Calculated properties

cristobalite-like GeSe2 in I-42d, #122, F_Se center; DD-RSH-CAM (remark: a charge may not be stable; this method missed its lab check); ε(-1/-3) − E_v: 2.63 eV; E_c − ε(-1/-3): 0.22 eV
YAl3N4 in Cm, Ce on Y's site, an ordered alloy; DD-RSH-CAM (remark: less sure for a partly filled d or f shell; not checked against measurements); ε(+1/0) − E_v: 2.92 eV; E_c − ε(+1/0): 1.34 eV